Calculated properties

Calculations on NaCaNi2H6 (space group Fm-3m) with PBEsol yield a formation energy of -0.4 eV per atom.
Calculations on InWO4 (space group P-3m1) with r2SCAN yield a formation energy of -2.0 eV per atom.
With r2SCAN, we obtain for MgAl7O (space group P4/nmm) a formation energy of -0.6 eV per atom.
With r2SCAN, we obtain for In2HfO5 (space group Pnma) a formation energy of -2.5 eV per atom.
With r2SCAN, we obtain for Ba2Th3N4 (space group P-3m1) a formation energy of -1.4 eV per atom.
Calculations on CsCl-type Mg0.5Hg0.5 with r2SCAN yield a formation energy of -0.2 eV per atom. In the lab, it shows a formation enthalpy of -56.3 kJ/mol for MgHg (298 K, Knudsen effusion mass spectrometry).
With r2SCAN, we obtain for RbCl (space group P63/mmc) a formation energy of -2.2 eV per atom. When RbCl (Fm-3m) is measured, the formation enthalpy is -435.4 kJ/mol (298 K).
With r2SCAN+rVV10, we obtain for ReTeS (space group F-43m) a formation energy of -0.4 eV per atom.
Calculations on ZnBe4Se5 (space group R3m) with r2SCAN+rVV10 yield a formation energy of -0.9 eV per atom.
Calculations on pyrite-type MnSe2 (space group Pa-3) with r2SCAN yield a formation energy of -0.6 eV per atom. Experimentally, MnSe2 (Pa-3) has a formation enthalpy of -40 kcal/mol.
With r2SCAN, we obtain for LiSi2As3 (space group Cmc21) a formation energy of -0.3 eV per atom.
Calculations on Mg3ZnTi4O12 (space group R3) with r2SCAN yield a formation energy of -3.1 eV per atom.
With r2SCAN, we obtain for ZrSn3O8 (space group P2/m) a formation energy of -2.3 eV per atom.
Calculations on BaSnIr2O6 (space group P63/m) with HSE06 yield a formation energy of -1.5 eV per atom.
With r2SCAN+rVV10, we obtain for TaOCl3 (space group P21/m) a formation energy of -2.0 eV per atom. Experiment gives TaOCl3 (phase not stated) a formation enthalpy of -213.3 kcal/mol (298 K).
Calculations on stannite Cu2BeSnS4 with r2SCAN yield a formation energy of -0.6 eV per atom.
With r2SCAN, we obtain for Ga8ON7 (space group P3m1) a formation energy of -0.7 eV per atom.
With r2SCAN+rVV10, we obtain for Ga5P3Se3 (space group Pmm2) a formation energy of -0.6 eV per atom.
With r2SCAN, we obtain for AgMgScSe3 (space group R3m) a formation energy of -1.3 eV per atom.
With r2SCAN+rVV10, we obtain for GeAt2 (space group P-3m1) a formation energy of -0.2 eV per atom.
With HSE06, we obtain for LiCu3H4 (space group Pmn21) a formation energy of -0.1 eV per atom.
Calculations on HgCdTeSe (space group R3m) with r2SCAN yield a formation energy of -0.4 eV per atom.
Calculations on TiV2O7 (space group R-3) with r2SCAN+U yield a formation energy of -2.6 eV per atom.
Calculations on CaAlSi4 (space group R-3m) with r2SCAN yield a formation energy of -0.2 eV per atom.
With r2SCAN, we obtain for La2Rh3Al9 (space group Cmcm) a formation energy of -0.8 eV per atom.
Calculations on La2NpO4S (space group R-3m) with r2SCAN+U yield a formation energy of -3.5 eV per atom.
With r2SCAN, we obtain for Ta3ReC2 (space group P4mm) a formation energy of -0.5 eV per atom.
With r2SCAN+rVV10, we obtain for Tl2Mg3Te4 (space group P-3m1) a formation energy of -0.8 eV per atom.
Calculations on ScAsS (space group P3m1) with PBEsol yield a formation energy of -1.3 eV per atom.
Calculations on GaAlGeSiAs2 (space group P3m1) with r2SCAN+rVV10 yield a formation energy of -0.3 eV per atom.
With r2SCAN, we obtain for Al4BiSb3 (space group R3m) a formation energy of -0.2 eV per atom.
With r2SCAN, we obtain for NaBaNb2O5N (space group Cm) a formation energy of -2.6 eV per atom.